{"compound": "AlMo3V2", "space_group": "C2/m, #12", "method": "DFT-r2SCAN", "ε2^inter(0.5 eV)": 98, "ε2^inter(0.75 eV)": 73, "ε2^inter(1 eV)": 62, "ε2^inter(1.25 eV)": 44, "ε2^inter(1.5 eV)": 37, "ε2^inter(2 eV)": 29}
{"compound": "BaCuIr2", "space_group": "R3m, #160", "method": "DFT-r2SCAN", "ε2^inter(0.5 eV)": 25, "ε2^inter(0.75 eV)": 13, "ε2^inter(1 eV)": 9.6, "ε2^inter(1.25 eV)": 12, "ε2^inter(1.5 eV)": 12, "ε2^inter(2 eV)": 13}
{"compound": "Cu6Ga2Zn", "space_group": "C2/m, #12", "method": "DFT-r2SCAN", "ε2^inter(0.5 eV)": 54, "ε2^inter(0.75 eV)": 34, "ε2^inter(1 eV)": 16, "ε2^inter(1.25 eV)": 10, "ε2^inter(1.5 eV)": 8.5, "ε2^inter(2 eV)": 11}
{"compound": "PSb2Te3Y6", "space_group": "C2/m, #12", "method": "r²SCAN+rVV10", "ε2^inter(0.5 eV)": 36, "ε2^inter(0.75 eV)": 21, "ε2^inter(1 eV)": 12, "ε2^inter(1.25 eV)": 5.8, "ε2^inter(1.5 eV)": 3.3, "ε2^inter(2 eV)": 5.1}
{"compound": "BaPd4Si4", "space_group": "I4/m, #87", "method": "DFT-r2SCAN", "ε2^inter(0.5 eV)": 24, "ε2^inter(0.75 eV)": 18, "ε2^inter(1 eV)": 11, "ε2^inter(1.25 eV)": 11, "ε2^inter(1.5 eV)": 12, "ε2^inter(2 eV)": 19}
{"compound": "AgCoPd2", "space_group": "R-3m, #166", "method": "DFT-r2SCAN", "ε2^inter(0.5 eV)": 41, "ε2^inter(0.75 eV)": 37, "ε2^inter(1 eV)": 32, "ε2^inter(1.25 eV)": 26, "ε2^inter(1.5 eV)": 23, "ε2^inter(2 eV)": 18}
{"compound": "Sr2Pt3CuSi4", "space_group": "P-4m2", "method": "DFT-r2SCAN", "ε2^inter(3 eV)": 6.9, "ε2^inter(5 eV)": 6.5}
{"compound": "Au4SrTe", "space_group": "F-43m, #216", "method": "DFT-r2SCAN", "ε2^inter(0.5 eV)": 11, "ε2^inter(0.75 eV)": 13, "ε2^inter(1 eV)": 18, "ε2^inter(1.25 eV)": 18, "ε2^inter(1.5 eV)": 17, "ε2^inter(2 eV)": 30}
{"compound": "LaRhAs", "space_group": "P-6m2", "method": "DFT-r2SCAN", "ε2^inter(0.5 eV)": 5.6, "ε2^inter(0.75 eV)": 32, "ε2^inter(1 eV)": 5.6, "ε2^inter(1.25 eV)": 23, "ε2^inter(1.5 eV)": 19, "ε2^inter(2 eV)": 18}
{"compound": "CoP2", "space_group": "Pnnm, #58", "method": "DFT-r2SCAN", "ε2^inter(0.5 eV)": 0.86, "ε2^inter(0.75 eV)": 0.27, "ε2^inter(1 eV)": 0.10, "ε2^inter(1.25 eV)": 0.84, "ε2^inter(1.5 eV)": 6.6, "ε2^inter(2 eV)": 9.9}
{"compound": "Sc7Ir2Se2", "space_group": "Imm2", "method": "DFT-r2SCAN", "ε2^inter(0.5 eV)": 47, "ε2^inter(0.75 eV)": 38, "ε2^inter(1 eV)": 32, "ε2^inter(1.25 eV)": 27, "ε2^inter(1.5 eV)": 19, "ε2^inter(2 eV)": 13}
{"compound": "GaRh4Y4", "space_group": "C2/m, #12", "method": "DFT-r2SCAN", "ε2^inter(0.5 eV)": 72, "ε2^inter(0.75 eV)": 43, "ε2^inter(1 eV)": 32, "ε2^inter(1.25 eV)": 27, "ε2^inter(1.5 eV)": 23, "ε2^inter(2 eV)": 17}
{"compound": "Mg2PPd5", "space_group": "Pbam, #55", "method": "DFT-r2SCAN", "ε2^inter(3 eV)": 9.8, "ε2^inter(5 eV)": 6.0}
{"compound": "AlGaLa2Pd4", "space_group": "P-3m1, #164", "method": "DFT-r2SCAN", "ε2^inter(3 eV)": 10, "ε2^inter(5 eV)": 7.0}
{"compound": "Ba2Pd4Si3", "space_group": "Cmce, #64", "method": "DFT-r2SCAN", "ε2^inter(3 eV)": 8.7, "ε2^inter(5 eV)": 7.7}
{"compound": "CoNiTe4", "space_group": "C2/m, #12", "method": "r²SCAN+rVV10", "ε2^inter(0.5 eV)": 34, "ε2^inter(0.75 eV)": 33, "ε2^inter(1 eV)": 28, "ε2^inter(1.25 eV)": 28, "ε2^inter(1.5 eV)": 28, "ε2^inter(2 eV)": 21}
{"compound": "Au2BaSi2", "space_group": "Fddd, #70", "method": "DFT-r2SCAN", "ε2^inter(0.5 eV)": 55, "ε2^inter(0.75 eV)": 41, "ε2^inter(1 eV)": 28, "ε2^inter(1.25 eV)": 17, "ε2^inter(1.5 eV)": 16, "ε2^inter(2 eV)": 14}
{"compound": "AsCNbTi", "space_group": "P-6m2, #187", "method": "DFT-r2SCAN", "ε2^inter(3 eV)": 14, "ε2^inter(5 eV)": 10}
{"compound": "AsBaNi2P", "space_group": "I4mm, #107", "method": "DFT-r2SCAN", "ε2^inter(0.5 eV)": 44, "ε2^inter(0.75 eV)": 21, "ε2^inter(1 eV)": 11, "ε2^inter(1.25 eV)": 7.1, "ε2^inter(1.5 eV)": 8.1, "ε2^inter(2 eV)": 6.7}
{"compound": "Se6Ta2Ti", "space_group": "C2/m, #12", "method": "r²SCAN+rVV10", "ε2^inter(0.5 eV)": 16, "ε2^inter(0.75 eV)": 10, "ε2^inter(1 eV)": 11, "ε2^inter(1.25 eV)": 13, "ε2^inter(1.5 eV)": 12, "ε2^inter(2 eV)": 4.9}
{"compound": "Pd2Cu2Zn7", "space_group": "Imm2", "method": "DFT-r2SCAN", "ε2^inter(3 eV)": 10, "ε2^inter(5 eV)": 5.2}
{"compound": "AgAuZn", "space_group": "P63/mmc, #194", "method": "DFT-r2SCAN", "ε2^inter(0.5 eV)": 65, "ε2^inter(0.75 eV)": 29, "ε2^inter(1 eV)": 23, "ε2^inter(1.25 eV)": 15, "ε2^inter(1.5 eV)": 14, "ε2^inter(2 eV)": 7.5}
{"compound": "YPt4Ga2", "space_group": "P42/mnm", "method": "DFT-r2SCAN", "ε2^inter(0.5 eV)": 45, "ε2^inter(0.75 eV)": 36, "ε2^inter(1 eV)": 26, "ε2^inter(1.25 eV)": 24, "ε2^inter(1.5 eV)": 22, "ε2^inter(2 eV)": 25}
{"compound": "IrSnV6", "space_group": "Pm-3, #200", "method": "DFT-r2SCAN", "ε2^inter(3 eV)": 19, "ε2^inter(5 eV)": 11}
{"compound": "AgIn4Sr5", "space_group": "P4/mmm, #123", "method": "DFT-r2SCAN", "ε2^inter(0.5 eV)": 47, "ε2^inter(0.75 eV)": 28, "ε2^inter(1 eV)": 17, "ε2^inter(1.25 eV)": 17, "ε2^inter(1.5 eV)": 14, "ε2^inter(2 eV)": 8.6}
{"compound": "As2CaRu", "space_group": "P4/nmm, #129", "method": "DFT-r2SCAN", "ε2^inter(0.5 eV)": 6.2, "ε2^inter(0.75 eV)": 22, "ε2^inter(1 eV)": 10, "ε2^inter(1.25 eV)": 8.5, "ε2^inter(1.5 eV)": 11, "ε2^inter(2 eV)": 17}
{"compound": "BiPd8Zn2", "space_group": "C2/m, #12", "method": "DFT-r2SCAN", "ε2^inter(3 eV)": 11, "ε2^inter(5 eV)": 6.0}
{"compound": "Si2TaZr3", "space_group": "Fmm2, #42", "method": "DFT-r2SCAN", "ε2^inter(0.5 eV)": 53, "ε2^inter(0.75 eV)": 42, "ε2^inter(1 eV)": 34, "ε2^inter(1.25 eV)": 30, "ε2^inter(1.5 eV)": 28, "ε2^inter(2 eV)": 22}
{"compound": "CaNi2PSi", "space_group": "I4mm, #107", "method": "DFT-r2SCAN", "ε2^inter(3 eV)": 11, "ε2^inter(5 eV)": 6.2}
{"compound": "Ca2PtGe3", "space_group": "P6/mmm", "method": "DFT-r2SCAN", "ε2^inter(3 eV)": 13, "ε2^inter(5 eV)": 6.1}
{"compound": "RuZnSn4", "space_group": "I4/mcm", "method": "DFT-r2SCAN", "ε2^inter(0.5 eV)": 23, "ε2^inter(0.75 eV)": 25, "ε2^inter(1 eV)": 27, "ε2^inter(1.25 eV)": 25, "ε2^inter(1.5 eV)": 35, "ε2^inter(2 eV)": 33}
{"compound": "Sc6P2S3", "space_group": "C2/m", "method": "DFT-r2SCAN", "ε2^inter(3 eV)": 5.5, "ε2^inter(5 eV)": 6.4}